Computed values

gas-phase reaction Sn(NMe2)4 + NH3 → Sn(NH2)(NMe2)3 + HNMe2 by ωB97M-V//PBE0-D3(BJ) (remark: not checked against measurements) → heat of reaction at 298 K (ΔH, negative if exothermic) 0.6 kJ/mol, ΔG$_{rxn}$ at 298 K and 1 bar -12 kJ/mol, ΔG$_{rxn}$ at 500 K and 1 bar -21 kJ/mol, ΔG$_{rxn}$ at 700 K and 1 bar -31 kJ/mol
gas-phase oxidative addition of HI to Ru(CO)$_{3}$ to form RuHI(CO)$_{3}$ by PBE0-D3(BJ)//ωB97X-D3(BJ) (remark: the same calculation in ωB97M-V missed its lab check on transition metals' reaction enthalpies) → heat of reaction ΔH at 298 K -238.6 kJ/mol